crystal	symmetry	theory	average volume per atom [Å³/atom]
Ta2W2Mo	No. 107	LDA	16